S7Se2 (space group #1) / rev-vdW-DF2 (remark: doubtful) / mh* (harmonic average over directions) 0.583 m_0